First-principles data

With transition-state theory on r2SCAN+rVV10, we obtain for the reaction Ru(EtCp)2 → C14H17Ru* + H* (by C-H scission; Ru(EtCp)2 = bis(ethylcyclopentadienyl)ruthenium) at a full inhibitor layer of iodoethane (bound by EtI → C2H5* + I*; 2.7 per nm²) on Cu (111), bare (at a gas pressure of 10 Pa, in a 1.48 nm² simulation cell) (remark: not checked against measurements; with estimated vibrations) an Arrhenius parameter E_a for the rate constant from the adsorbed state at 250 °C of 1.55 eV, a log10 of the frequency factor for reaction of the adsorbed molecule in s⁻¹ at 250 °C of 13.9, a common logarithm of the forward reaction rate coefficient (per second, from the adsorbed state) at 250 °C of -1.1, a log10 of the rate constant of the reverse reaction in s⁻¹ at 250 °C of 10.0 and a log10 γ (γ = reaction probability per collision) at 250 °C of -13.4.
With transition-state theory on r2SCAN+rVV10, we obtain for the reaction O-H* + Si2H6 → O-SiH2(SiH3)* + H2 on amorphous SiO2 surface bearing 4.1 OH groups per nm² (at a gas pressure of 10 Pa, in a 1.45 nm² simulation cell) (remark: this method missed its lab check on sticking probabilities; one patch of a glass that a learned potential made; the slab has a lower form) an Arrhenius parameter E_a for the rate constant from the adsorbed state at 250 °C of 1.38 eV, a log10 of the frequency factor for reaction of the adsorbed molecule in s⁻¹ at 250 °C of 10.7, a common logarithm of the forward reaction rate coefficient (per second, from the adsorbed state) at 250 °C of -2.6, a log10 of the rate constant of the reverse reaction in s⁻¹ at 250 °C of -10.5 and a log10 γ (γ = reaction probability per collision) at 250 °C of -14.2.
Calculations on the reaction O-H* + MoCl5 → O-MoCl4* + HCl at a full inhibitor layer of bis(dimethylamino)dimethylsilane (bound by SiMe2(NMe2)2 + H* → SiC4H12N* + C2H7N; 2.0 per nm²) on amorphous TiO2 surface bearing 4.1 OH groups per nm² (at a gas pressure of 10 Pa, in a 1.46 nm² simulation cell) with transition-state theory on HSE06-D3(BJ)//r2SCAN+rVV10 (remark: not checked against measurements; its electronic state is in doubt; one patch of a glass that a learned potential made; the adsorbed precursor is ionized, so this holds only at about one per cell; with estimated vibrations) yield an Arrhenius parameter E_a for the rate constant from the adsorbed state at 400 °C of 0.48 eV and a common logarithm of the forward reaction rate coefficient (per second, from the adsorbed state) at 400 °C of 9.0.
Calculations on the reaction N-H* + GeCl4 → N-GeCl3* + HCl on a-Si2N2O with NH2, OH and NH surface densities of 1.7, 3.4 and 3.4 nm⁻² (at a gas pressure of 10 Pa, in a 1.18 nm² simulation cell) with transition-state theory on HSE06-D3(BJ)//r2SCAN+rVV10 (remark: r2SCAN+rVV10 missed its lab check on sticking probabilities; includes a surface proton's move; its edge-sharing tetrahedra may be unusually reactive; one patch of a glass that a learned potential made; the slab has a lower form) yield an Arrhenius parameter E_a for the rate constant from the adsorbed state at 250 °C of 0.66 eV and a common logarithm of the forward reaction rate coefficient (per second, from the adsorbed state) at 250 °C of 6.3.
Calculations on the reaction C6H15O3Si* + H2O → Si(nPr)(OMe)3 + OH* at a full inhibitor layer of trimethoxy(propyl)silane (bound by Si(nPr)(OMe)3 → SiC6H15O3* + ½ H2; 1.9 per nm²) on Ru (0001), bare (at a gas pressure of 10 Pa, in a 1.57 nm² simulation cell) with transition-state theory on optB88-vdW//r2SCAN+rVV10 (remark: r2SCAN+rVV10 missed its lab check on layers' densities and losses) yield an Arrhenius parameter E_a for the rate constant from the adsorbed state at 250 °C of 0.85 eV, a common logarithm of the forward reaction rate coefficient (per second, from the adsorbed state) at 250 °C of 4.4, a log10 of the rate constant of the reverse reaction in s⁻¹ at 250 °C of -0.2, an Arrhenius activation energy for desorption of the gaseous product at 250 °C of 1.17 eV, a base-10 logarithm of the product desorption rate constant in s⁻¹ at 250 °C of 9.2 and a log10 γ (γ = reaction probability per collision) at 250 °C of -10.6.
Calculations on the reaction HfCl4 → HfCl3* + Cl* on Ir (111), bare (at a gas pressure of 10 Pa, in a 1.02 nm² simulation cell) with transition-state theory on r2SCAN+rVV10 (remark: this method missed its lab check on sticking probabilities) yield an Arrhenius parameter E_a for the rate constant from the adsorbed state at 250 °C of 0.51 eV, a log10 of the frequency factor for reaction of the adsorbed molecule in s⁻¹ at 250 °C of 13.3, a common logarithm of the forward reaction rate coefficient (per second, from the adsorbed state) at 250 °C of 8.4, a log10 of the rate constant of the reverse reaction in s⁻¹ at 250 °C of 11.4 and a log10(r_fwd / s⁻¹) per site at 250 °C, reverse reaction neglected of 4.1.
Calculations on the reaction SiHCl3 → SiHCl2* + Cl* on unpassivated, adsorbate-free p(2x2) Si(100) with asymmetric surface dimers (at a gas pressure of 10 Pa, in a 1.18 nm² simulation cell) with transition-state theory on HSE06-D3(BJ)//r2SCAN+rVV10 (remark: r2SCAN+rVV10 missed its lab check on sticking probabilities; a lower path may exist) yield an Arrhenius parameter E_a for the rate constant from the adsorbed state at 250 °C of 0.16 eV, a common logarithm of the forward reaction rate coefficient (per second, from the adsorbed state) at 250 °C of 10.2, a log10 of the rate constant of the reverse reaction in s⁻¹ at 250 °C of -8.9 and a log10 γ (γ = reaction probability per collision) at 250 °C of -0.8.
Calculations on the reaction SiMe3(OMe) → C4H11OSi* + H* (by C-H scission; SiMe3(OMe) = methoxytrimethylsilane) on bare Mo(110) (1.12 nm² cell, gas at 10 Pa) with transition-state theory on rev-vdW-DF2//r2SCAN+rVV10 (remark: this method missed its lab check on sticking probabilities; with estimated vibrations) yield an Arrhenius parameter E_a for the rate constant from the adsorbed state at 250 °C of 0.29 eV, a common logarithm of the forward reaction rate coefficient (per second, from the adsorbed state) at 250 °C of 9.9, a log10 of the rate constant of the reverse reaction in s⁻¹ at 250 °C of 1.3 and a log10 γ (γ = reaction probability per collision) at 250 °C of -0.6.
Calculations on the reaction phenol → OPh* + H* (by O-H scission, opening one of the surface's Si-N bonds) on amorphous Si3N4 with 4.3 NH2 and 4.3 NH per nm² (1.16 nm² cell, gas at 10 Pa) with transition-state theory on ωB97M-V//r2SCAN+rVV10 (remark: r2SCAN+rVV10 missed its lab check on sticking probabilities; its edge-sharing tetrahedra may be unusually reactive; one patch of a glass that a learned potential made; the slab has a lower form) yield an Arrhenius parameter E_a for the rate constant from the adsorbed state at 250 °C of 1.27 eV, a common logarithm of the forward reaction rate coefficient (per second, from the adsorbed state) at 250 °C of 0.5, a log10 of the rate constant of the reverse reaction in s⁻¹ at 250 °C of -3.2 and a log10(r_fwd / s⁻¹) per site at 250 °C, reverse reaction neglected of -3.3.
With transition-state theory on rev-vdW-DF2//r2SCAN+rVV10, we obtain for the reaction HfCl4 → HfCl3* + Cl* at a full inhibitor layer of butanethiol (bound by BuSH → C4H9S* + H*; 2.5 per nm²) on TiC (100), bare (at a gas pressure of 10 Pa, in a 1.21 nm² simulation cell) (remark: not checked against measurements; an unconfirmed saddle; with estimated vibrations) an Arrhenius parameter E_a for the rate constant from the adsorbed state at 250 °C of 0.97 eV, a common logarithm of the forward reaction rate coefficient (per second, from the adsorbed state) at 250 °C of 3.7, a log10 of the rate constant of the reverse reaction in s⁻¹ at 250 °C of 10.0 and a log10(r_fwd / s⁻¹) per site at 250 °C, reverse reaction neglected of 3.6.
Calculations on the reaction Mo(NtBu)2(NMe2)2 → Mo(NtBu)2(NMe2)* + NMe2* (Mo(NtBu)2(NMe2)2 = bis(tert-butylimido)bis(dimethylamido)molybdenum) on TiN (100), bare (at a gas pressure of 10 Pa, in a 1.78 nm² simulation cell) with transition-state theory on optB88-vdW//r2SCAN+rVV10 (remark: r2SCAN+rVV10 missed its lab check on sticking probabilities) yield an Arrhenius parameter E_a for the rate constant from the adsorbed state at 250 °C of 1.27 eV, a common logarithm of the forward reaction rate coefficient (per second, from the adsorbed state) at 250 °C of 1.3, a log10 of the rate constant of the reverse reaction in s⁻¹ at 250 °C of 0.7 and a log10(r_fwd / s⁻¹) per site at 250 °C, reverse reaction neglected of 1.3.
With transition-state theory on optB88-vdW//r2SCAN+rVV10, we obtain for the reaction [C5H7O2]* + Ru(tmm)(CO)3 → [C5H7O2]Ru(tmm)(CO)2* + CO (Ru(tmm)(CO)3 = tricarbonyl(trimethylenemethane)ruthenium) at a full inhibitor layer of acetylacetone (enol) (bound by Hacac → C5H7O2* + ½ H2; 2.7 per nm²) on W (110), bare (at a gas pressure of 10 Pa, in a 1.48 nm² simulation cell) (remark: not checked against measurements; a higher saddle may lie on the way; from a constrained structure, not a true saddle; the top may be a constrained point on the way into the layer; with estimated vibrations) an Arrhenius parameter E_a for the rate constant from the adsorbed state at 250 °C of 2.58 eV, a common logarithm of the forward reaction rate coefficient (per second, from the adsorbed state) at 250 °C of -15.0, a log10 of the rate constant of the reverse reaction in s⁻¹ at 250 °C of -2.2 and a log10 γ (γ = reaction probability per collision) at 250 °C of -28.1.